DFT results

Crystal & Symmetry & System & Method & Remark & Result & lab value \\
\hline
Ga1 In3 S2 Se2 & Pm, #6 & - & r2SCAN+D3(BJ) & - & enthalpy of formation -0.70 eV/atom & - \\
Al1 As1 Sc1 V1 & Pmn21, #31 & - & PBEsol & - & a 3.737 Å; b 6.723 Å; c-axis length 5.187 Å; density 5.040 g/cc; mean nearest-neighbour distance 2.563 Å; minimum distance between any two atoms 2.514 Å & - \\
zinc silicate (010) surface & Pbam, #55 & 14.0 Å thick film & r²SCAN & - & computed band gap 2.60 eV & bulk Zn2SiO4 (willemite, R-3): band gap = 5.4 eV \\
YInAlN3 & P3m1 & Ti substituting for Al, 1 in 9 & PET-OMat-S (machine-learned potential) & - & substitutional energy -1.02 eV & - \\
tetragonal AGS (110) surface & - & 12.0 Å thick film & r²SCAN & - & specific surface energy 0.45 J/m^2 & - \\
NaMgSb & Cmc21 & - & PBEsol & - & maximum zone-centre vibrational frequency of the computational cell 275.1 cm^-1 & - \\
Al6 Cu1 Ni2 Pt1 & P3m1, #156 & Sn_Al (next to 6 Ni), substitution level 1/18 & PBEsol & - & substitutional energy 0.93 eV & - \\
Se1 Te1 Zr1 & R3m, #160 & isolated sheet, 3-layer slab & PBE+D3(BJ) & - & computed band gap 0.24 eV & - \\
InAlN2 & I-42d & neutral Al vacancy, 32-atom cell, from the pure elements & PBEsol & doubtful: it includes the strain energy of another functional's geometry & E_f 9.40 eV & - \\
Co1 Fe1 & R-3m, #166 & - & PBEsol & - & a 2.490 Å; c-axis length 12.15 Å; density 8.762 g/cc; mean nearest-neighbour distance 2.484 Å; minimum distance between any two atoms 2.484 Å & Co1 Fe1 (phase not stated): density = 8.3 g/cm³ (Permendur, nominal 50% Co) \\
IrSe2 & C2/m & - & r2SCAN+rVV10 & - & density of states N(E) averaged over approximately EF ± 0.4 eV 0.259 states/eV per atom & - \\
lithium bismuthate (11-20) surface & R-3c, #167 & 8.2 Å thick film & PBE & - & mean nearest-neighbour distance 1.975 Å; geometric slab thickness excluding atomic radii 7.519 Å; minimum distance between any two atoms 1.856 Å & - \\